Calculated properties

Within PBEsol on HSE06 geometries, Ni on Si's site in diamond cubic Si (Fd-3m) (charge +1, spin 1/2, about C3v symmetry, nucleus: Ni with 4 Si at 2.28 to 2.29 Å, part of the defect and with the most spin) (remark: not checked against measurements; sensitive to the k-mesh; rough, as it's sensitive to the k-mesh) is found to have a ⁶¹Ni quadrupole coupling constant of -25.5 MHz. Within HSE06, Ni on Hf's site in monoclinic HfO2 (P21/c) (charge +2, spin 1, about C1 symmetry, nucleus: Ni with 6 O at 1.84 to 2.01 Å, part of the defect, 1.94 Å from the atom with the most spin) (remark: not checked against measurements; a lower, rearranged state exists) is found to have a ⁶¹Ni quadrupole coupling constant of 14.9 MHz and a nuclear quadrupole coupling asymmetry η of 0.77. Interstitial Ni (Ni$_{i}$) in hexagonal GaN (charge +1, spin 1/2, about Cs symmetry, nucleus: Ni with 3 N at 1.92 to 1.98 Å and 6 Ga at 2.31 to 2.46 Å, part of the defect and with the most spin) was studied in PBEsol on HSE06 geometries (remark: not checked against measurements), where its ⁶¹Ni quadrupole coupling constant equals -44.3 MHz. A Ni atom occupying a Ga lattice site (Ni$_{Ga}$) in beta-Ga$_{2}$O$_{3}$ (C2/m, No. 12) (charge -1, spin 1, on the Ga site with 6 O at a mean 2.00 Å, about Cs symmetry, nucleus: Ni with 6 O at 2.01 to 2.14 Å, part of the defect and with the most spin) was studied in DD-PBE0 on HSE06 geometries (remark: not checked against measurements), where its ⁶¹Ni quadrupole coupling constant equals -8.29 MHz. Ni on In's site in bixbyite In2O3 (Ia-3) (charge -1, spin 1, on the In site with 6 O at a mean 2.18 Å, about S6 symmetry, nucleus: Ni with 6 O at 2.15 Å, part of the defect and with the most spin) was studied in r²SCAN on HSE06 geometries (remark: not checked against measurements), where its ⁶¹Ni quadrupole coupling constant equals 0.10 MHz. Within PBEsol on HSE06 geometries, a Ni atom occupying a Si lattice site (Ni$_{Si}$) in 4H-SiC (P6$_{3}$mc, No. 186) (4H polytype, charge -1, spin 3/2, on the hexagonal site of Si, about C3v symmetry, nucleus: Ni with 4 C at 1.97 to 1.99 Å, part of the defect and with the most spin) (remark: not checked against measurements) is found to have a ⁶¹Ni quadrupole coupling constant of 1.33 MHz.